DFT results

Q: What does hybrid DFT (HSE06) give for Nb<sub>2</sub>Pd (I4/mcm) (biaxially strained by -2.4% in the (001) plane)?
A: The calculated band gap is 0.0 eV.